First-principles data

With PBEsol, we obtain for Mg$_4$Se$_3$Te (space group #221) ((111) plane strained biaxially by -2%) an average volume per atom of 21.1 Å³ per atom.